Computed values

SrCo₂GeN [Cmcm, orthorhombic]
functional: r²SCAN+rVV10
DOS near EF (about ±0.4 eV): 0.530 states/eV per atom

ThPtAl [P31m, trigonal], neutral Pt vacancy (9-fold site), 54-atom host supercell
functional: MS-PBEl
DOS near EF (about ±0.4 eV): 0.536 states/eV per atom

SrLaRu₂Ge₂ [P4mm, tetragonal], neutral Ru vacancy, 24-atom host supercell
functional: r²SCAN
DOS near EF (about ±0.4 eV): 0.640 states/eV per atom

Cu₂Al₃ [P-3m1, trigonal], Li-on-Cu substitution, 1 in every 12 substituted
functional: HSE
DOS near EF (about ±0.4 eV): 0.206 states/eV per atom